Calculated properties

[PBE] α-Ga4GeO8 (C2/m): calculated widest DOS gap near the Fermi level EF = 2.062 eV, calculated E_LUMO − E_HOMO = 2.062 eV
[PBE] LaYAl2O6 (R32), neutral missing Al atom, 40-atom host supercell: calculated widest DOS gap near the Fermi level EF = 4.462 eV, calculated E_LUMO − E_HOMO = 0.066 eV
[PBE0] WMoSSe3 (P3m1), neutral missing Se atom (site 2 of 3), 24-atom host supercell: calculated widest DOS gap near the Fermi level EF = 1.842 eV, calculated E_LUMO − E_HOMO = 1.842 eV
[PBEsol] ZrVF6 (I4/mmm): calculated widest DOS gap near the Fermi level EF = 1.017 eV, calculated E_LUMO − E_HOMO = 1.017 eV
[PBEsol0] CsRbI2 (R-3m), neutral missing I atom, 28-atom host supercell: calculated widest DOS gap near the Fermi level EF = 3.758 eV, calculated E_LUMO − E_HOMO = 0.981 eV, largest single-site spin moment (m_max) = 0.006 Bohr magnetons
[r2SCAN] tungstic oxide (Cmcm): calculated widest DOS gap near the Fermi level EF = 1.528 eV, calculated E_LUMO − E_HOMO = 1.528 eV [experimental value: WO3 (P21/c): band gap = 2.8 eV (approximate)]
[HSE06@PBE] Cs2Te3 (Cc), neutral Te vacancy (7-fold site), 30-atom cell: calculated widest DOS gap near the Fermi level EF = 1.018 eV, calculated E_LUMO − E_HOMO = 1.018 eV
[r2SCANh] Y2TeO6 (R-3), neutral Te interstitial, 36-atom host supercell: calculated widest DOS gap near the Fermi level EF = 2.571 eV, calculated E_LUMO − E_HOMO = 2.571 eV